Compound, Symmetry, Theory, Remark, Bulk over shear modulus, Longitudinal sound speed [km/s], Transverse sound speed [km/s], Mean sound speed [km/s], Debye temperature [K], Minimum lattice thermal conductivity [W/(m K)]
ScZr3C2Te2, P3m1, r2SCAN, "metallic, and in good metals electrons carry most of the heat", 1.45, 6.11, 3.66, 4.05, 459, 1.1
Sc3Ni8In, R3m, r2SCAN, "metallic, and in good metals electrons carry most of the heat", 2.39, 5.76, 2.98, 3.34, 419, 1.2